Calculated properties

At the DFT-r2SCAN level, the (010) surface of NdSbO4 (C2/c) (remark: with the H2O split) shows an adsorption energy of H2O at a cation site of -1.21 eV and a cation-site adsorption energy of H2O relative to that of NH3 of -0.05 eV.
According to r2SCAN+U, a (11-20)-oriented surface of LN-type zinc metatitanate (remark: with the H2O split) has an adsorption energy of H2O at a cation site of -1.32 eV and a cation-site adsorption energy of H2O relative to that of NH3 of 0.10 eV.
According to DFT-r2SCAN, a (01-1)-oriented surface of gallium vanadate (P-1) has an adsorption energy of H2O at a cation site of -1.43 eV, an adsorption energy of NH3 at a cation site of -1.70 eV and a cation-site adsorption energy of H2O relative to that of NH3 of 0.28 eV.
According to DFT-r2SCAN, a (001)-oriented surface of Ti4TaNbO13 (P2/m) (on: cation) has an adsorption energy of H2O at a cation site of -0.62 eV, an adsorption energy of NH3 at a cation site of -0.84 eV and a cation-site adsorption energy of H2O relative to that of NH3 of 0.21 eV.
According to r2SCAN+U with 0.7 eV on Ti, a (10-1)-oriented surface of titanium(III) oxide (C2/c) (on: cation, u: Ti 0.7) has an adsorption energy of H2O at a cation site of -1.08 eV.
According to r2SCAN+U, a (010)-oriented surface of KLi8CuCo5Si5O20 (Cc) (remark: with the H2O split) has an adsorption energy of H2O at a cation site of -1.93 eV and a cation-site adsorption energy of CO relative to that of H2O of -0.37 eV.
According to DFT-r2SCAN, a (01-18)-oriented surface of CaGe(BO3)2 (R-3c) has an adsorption energy of H2O at a cation site of -0.94 eV, an adsorption energy of NH3 at a cation site of -1.25 eV and a cation-site adsorption energy of H2O relative to that of NH3 of 0.31 eV.
According to DFT-r2SCAN, a (100)-oriented surface of BaLaCuO2(BO3) (P4bm) (on: cation) (remark: with the H2O split) has an adsorption energy of H2O at a cation site of -2.03 eV and a cation-site adsorption energy of CO relative to that of H2O of 1.41 eV.
At the r2SCAN+U level, a (110)-oriented surface of NiS2O7 (P2_1/c) (on: cation) shows an adsorption energy of H2O at a cation site of -1.19 eV, an adsorption energy of NH3 at a cation site of -1.60 eV and a cation-site adsorption energy of H2O relative to that of NH3 of 0.41 eV.
According to DFT-r2SCAN, a (210)-oriented surface of hafnium oxide (Pca2_1) (remark: with the H2O split) has an adsorption energy of H2O at a cation site of -1.85 eV and a cation-site adsorption energy of H2O relative to that of NH3 of -0.24 eV.
According to DFT-r2SCAN, a (10-14)-oriented surface of Dy5Cr(BO3)6 (P-3) (on: cation) has an adsorption energy of H2O at a cation site of -1.37 eV, an adsorption energy of NH3 at a cation site of -1.49 eV and a cation-site adsorption energy of H2O relative to that of NH3 of 0.12 eV.
At the r2SCAN+U level, the (111) surface of B-V2O5 (C2/c) (on: cation) shows an adsorption energy of H2O at a cation site of -0.85 eV, an adsorption energy of NH3 at a cation site of -1.04 eV and a cation-site adsorption energy of H2O relative to that of NH3 of 0.19 eV.